Computed values

| compound | symmetry | system | theory | remark | E_f [eV] |
|---|---|---|---|---|---|
| Co3MoW2 | Pmm2, No. 25 | neutral Mo monovacancy, vs. pure elements, 36 atoms/cell | PBEsol | - | 2.2 |
| PuTe2 | P4/nmm, No. 129 | neutral Pu monovacancy, 24-atom simulation cell, Te-rich chemical potentials | PET-OMat-S (machine-learned potential) | - | 0.2 |
| InGa2AlAs4 | Amm2 | neutral Ga vacancy, 64-atom cell, from the pure elements | SevenNet-l3i5 (machine-learned potential) | - | 1.8 |
| In4Zn3AgBa2 | P-4m2, No. 115 | neutral antisite In on the Zn sublattice (5-fold site), vs. pure elements, 30 atoms/cell | HSE06 | doubtful: it includes the strain energy of another functional's geometry | -0.3 |
| MoW2TaSi8 | C2/m, No. 12 | neutral antisite Ta on the W sublattice, vs. pure elements, 36 atoms/cell | PBEsol | - | -0.1 |
| CaNi2P2O8 | R-3 | neutral Ca vacancy, 52-atom cell, from the pure elements | HSE06 | doubtful: it includes the strain energy of another functional's geometry | 11.2 |
| VTa5CN5 | P3m1, No. 156 | neutral antisite C on the N sublattice (site 1 of 5), vs. pure elements, 48 atoms/cell | r2SCAN | - | 1.8 |
| SrGe2 | R-3m, No. 166 | neutral Ge monovacancy (site 1 of 2), 24-atom simulation cell, Ge-rich chemical potentials | PET-OMAD-S (machine-learned potential) | - | 2.1 |
| GeSiC | P1 | neutral Si-on-Ge antisite (site 4 of 4), 48-atom cell, from the pure elements | r2SCAN+SOC | doubtful: it includes the strain energy of another functional's geometry | -0.6 |
| Pb7S2Se2Te3 | P-1, No. 2 | neutral antisite Pb on the Se sublattice, vs. pure elements, 28 atoms/cell | LDA | doubtful: it includes the strain energy of another functional's geometry | 2.6 |
| PbIn2F4 | - | neutral Pb monovacancy in a sheet, vs. pure elements, 28 atoms/cell | HSE06 | doubtful: it includes the strain energy of another functional's geometry | 2.9 |
| InHf2N | P63/mmc, No. 194 | neutral antisite Hf on the In sublattice, vs. pure elements, 32 atoms/cell | r2SCAN+SOC | doubtful: it includes the strain energy of another functional's geometry | 0.7 |
| Ga2CuHf6 | P-62m, No. 189 | neutral Ga monovacancy, vs. pure elements, 27 atoms/cell | optB86b-vdW | doubtful: it includes the strain energy of another functional's geometry | 3.2 |
| Ag3NaS2 | Fd-3m, No. 227 | neutral Ag monovacancy, vs. pure elements, 24 atoms/cell | AM05 | doubtful: it includes the strain energy of another functional's geometry | 0.5 |
| Hf3P | Cmcm | neutral Hf vacancy (10-fold site), 24-atom cell, Hf-rich | PET-OMat-S (machine-learned potential) | - | 2.7 |
| ordered W0.75Mo0.25S1.75Se0.25 | Pm, No. 6 | neutral native Se interstitial, vs. pure elements, 24 atoms/cell | optB88-vdW | doubtful: it includes the strain energy of another functional's geometry | 3.1 |
| SiAsS | - | neutral antisite As on the S sublattice in a sheet, vs. pure elements, 36 atoms/cell | MACE-MPA-0 (machine-learned potential) | - | 1.6 |
| Al3Ga2PdMg3 | P31m, No. 157 | neutral Mg monovacancy, vs. pure elements, 27 atoms/cell | WC | doubtful: it includes the strain energy of another functional's geometry | 1.5 |
| ordered Ge0.5Si5.5C | Cm, No. 8 | neutral antisite Si on the C sublattice (site 2 of 2), vs. pure elements, 28 atoms/cell | SevenNet-l3i5 (machine-learned potential) | - | -0.4 |
| Cu4PdY5 | P4/mmm, No. 123 | neutral Y monovacancy (site 3 of 3), vs. pure elements, 40 atoms/cell | PBEsol | - | 2.4 |
| Pt14FeTa | P4/mmm, No. 123 | neutral interstitial C, vs. pure elements, 32 atoms/cell | PET-OMat-S (machine-learned potential) | - | 1.6 |
| ordered W0.8Mo0.2S2 | R3m, No. 160 | neutral S monovacancy (site 8 of 10), vs. pure elements, 45 atoms/cell | r2SCAN+D3(BJ) | - | 3.5 |
| PbCdSnTe3 | P1 | neutral Pb-on-Te antisite (next to 3 Cd, 2 Pb and 1 Sn), 36-atom cell, from the pure elements | optB86b-vdW | doubtful: it includes the strain energy of another functional's geometry | 1.5 |
| K4CdBr6 | R-3c | neutral Cu interstitial, 44-atom cell, from the pure elements | N12 | doubtful: it includes the strain energy of another functional's geometry | 2.6 |